Simulation summary

Na5AlS4 (Pmc2_1, no. 26) (no spin) was studied in r2SCAN+rVV10, where its calculated density equals 2.04 g cm⁻³ and its cohesive energy per atom equals 3.51 eV atom⁻¹.